{"formula": "Ni2Sn3Y", "sg": "I4/mmm", "xc": "DFT (r2SCAN)", "bare intraband plasma frequency ħω_p [eV]": 4.17, "lowest of the three principal unscreened plasma energies [eV]": 2.87, "lowest-energy plasmon [eV]": 14.36, "solar absorptance αs (opaque) [%]": 43, "luminous transmittance of a 10 nm thick film [%]": 27, "width of the energy range where the principal components of Re ε differ in sign [eV]": 0.00}
{"formula": "As2Pd3Pt", "sg": "Cmc21", "xc": "DFT (r2SCAN)", "bare intraband plasma frequency ħω_p [eV]": 2.93, "lowest of the three principal unscreened plasma energies [eV]": 2.69, "lowest-energy plasmon [eV]": 17.49, "LSPR quality factor −ε′/ε″ (λ = 633 nm)": 0.14, "solar absorptance αs (opaque) [%]": 40, "luminous transmittance of a 10 nm thick film [%]": 23}
{"formula": "BNb3Si", "sg": "Cmcm", "xc": "DFT (r2SCAN)", "bare intraband plasma frequency ħω_p [eV]": 2.97, "lowest of the three principal unscreened plasma energies [eV]": 2.82, "lowest-energy plasmon [eV]": 20.30, "solar absorptance αs (opaque) [%]": 44, "luminous transmittance of a 10 nm thick film [%]": 23, "width of the energy range where the principal components of Re ε differ in sign [eV]": 0.00}
{"formula": "GaLa3Rh3", "sg": "Cmcm", "xc": "DFT (r2SCAN)", "bare intraband plasma frequency ħω_p [eV]": 2.57, "lowest of the three principal unscreened plasma energies [eV]": 1.96, "lowest-energy plasmon [eV]": 11.13, "solar absorptance αs (opaque) [%]": 43, "luminous transmittance of a 10 nm thick film [%]": 24, "width of the energy range where the principal components of Re ε differ in sign [eV]": 0.00}
{"formula": "Mn2Zr", "sg": "R-3m", "xc": "DFT (r2SCAN)", "bare intraband plasma frequency ħω_p [eV]": 3.31, "lowest-energy plasmon [eV]": 15.87, "solar absorptance αs (opaque) [%]": 43, "luminous transmittance of a 10 nm thick film [%]": 22, "width of the energy range where the principal components of Re ε differ in sign [eV]": 0.00, "interband ε2 averaged over 800–2500 nm": 36}
{"formula": "Y3Ru2Ge3", "sg": "Cmcm", "xc": "DFT (r2SCAN)", "bare intraband plasma frequency ħω_p [eV]": 2.20, "lowest of the three principal unscreened plasma energies [eV]": 1.80, "lowest-energy plasmon [eV]": 16.55, "solar absorptance αs (opaque) [%]": 51, "luminous transmittance of a 10 nm thick film [%]": 32, "width of the energy range where the principal components of Re ε differ in sign [eV]": 0.00}
{"formula": "CuGa4Pd3Y2", "sg": "P-4m2", "xc": "DFT (r2SCAN)", "bare intraband plasma frequency ħω_p [eV]": 5.36, "lowest of the three principal unscreened plasma energies [eV]": 4.31, "lowest-energy plasmon [eV]": 13.53, "LSPR quality factor −ε′/ε″ (λ = 633 nm)": 1.2, "solar absorptance αs (opaque) [%]": 30, "luminous transmittance of a 10 nm thick film [%]": 43}
{"formula": "In4La3Si", "sg": "I4/mcm", "xc": "DFT (r2SCAN)", "bare intraband plasma frequency ħω_p [eV]": 2.27, "lowest of the three principal unscreened plasma energies [eV]": 2.20, "lowest-energy plasmon [eV]": 12.11, "LSPR quality factor −ε′/ε″ (λ = 633 nm)": 0.00, "solar absorptance αs (opaque) [%]": 42, "luminous transmittance of a 10 nm thick film [%]": 27}
{"formula": "Mn4NbV", "sg": "F-43m", "xc": "DFT (r2SCAN)", "bare intraband plasma frequency ħω_p [eV]": 1.73, "lowest-energy plasmon [eV]": 9.81, "solar absorptance αs (opaque) [%]": 38, "luminous transmittance of a 10 nm thick film [%]": 15, "interband ε2 averaged over 800–2500 nm": 59}
{"formula": "AgAuCa4Pd2", "sg": "R-3m", "xc": "DFT (r2SCAN)", "bare intraband plasma frequency ħω_p [eV]": 5.49, "lowest-energy plasmon [eV]": 9.73, "LSPR quality factor −ε′/ε″ (λ = 633 nm)": 1.4, "solar absorptance αs (opaque) [%]": 32, "luminous transmittance of a 10 nm thick film [%]": 48, "width of the energy range where the principal components of Re ε differ in sign [eV]": 0.00}
{"formula": "HfPd9Al2", "sg": "P4/mmm", "xc": "DFT (r2SCAN)", "bare intraband plasma frequency ħω_p [eV]": 3.81, "lowest of the three principal unscreened plasma energies [eV]": 3.16, "solar absorptance αs (opaque) [%]": 41, "luminous transmittance of a 10 nm thick film [%]": 13, "width of the energy range where the principal components of Re ε differ in sign [eV]": 0.00, "interband ε2 averaged over 800–2500 nm": 33}
{"formula": "La3Y3MgS8", "sg": "R-3m", "xc": "DFT (r2SCAN)", "bare intraband plasma frequency ħω_p [eV]": 4.17, "lowest-energy plasmon [eV]": 1.92, "width of the transparent window on the high-energy side of the plasmon [eV]": 0.00, "solar absorptance αs (opaque) [%]": 57, "luminous transmittance of a 10 nm thick film [%]": 80, "width of the energy range where the principal components of Re ε differ in sign [eV]": 0.00}
{"formula": "B2ErIr3", "sg": "P6/mmm", "xc": "DFT (r2SCAN)", "bare intraband plasma frequency ħω_p [eV]": 4.44, "lowest of the three principal unscreened plasma energies [eV]": 3.29, "lowest-energy plasmon [eV]": 22.11, "solar absorptance αs (opaque) [%]": 43, "luminous transmittance of a 10 nm thick film [%]": 23, "width of the energy range where the principal components of Re ε differ in sign [eV]": 0.00}
{"formula": "Au6HfSc5", "sg": "Immm", "xc": "DFT (r2SCAN)", "bare intraband plasma frequency ħω_p [eV]": 4.29, "lowest of the three principal unscreened plasma energies [eV]": 3.46, "lowest-energy plasmon [eV]": 12.16, "LSPR quality factor −ε′/ε″ (λ = 633 nm)": 0.27, "solar absorptance αs (opaque) [%]": 44, "luminous transmittance of a 10 nm thick film [%]": 53}
{"formula": "EuFeOSe", "sg": "P4/nmm", "xc": "DFT (r2SCAN)", "bare intraband plasma frequency ħω_p [eV]": 1.17, "lowest of the three principal unscreened plasma energies [eV]": 0.54, "lowest-energy plasmon [eV]": 14.94, "solar absorptance αs (opaque) [%]": 75, "luminous transmittance of a 10 nm thick film [%]": 60, "width of the energy range where the principal components of Re ε differ in sign [eV]": 0.00}
{"formula": "Pd12PtZn3", "sg": "P4/mmm", "xc": "DFT (r2SCAN)", "bare intraband plasma frequency ħω_p [eV]": 4.72, "lowest of the three principal unscreened plasma energies [eV]": 4.12, "LSPR quality factor −ε′/ε″ (λ = 633 nm)": 0.79, "solar absorptance αs (opaque) [%]": 28, "luminous transmittance of a 10 nm thick film [%]": 26, "width of the energy range where the principal components of Re ε differ in sign [eV]": 0.00}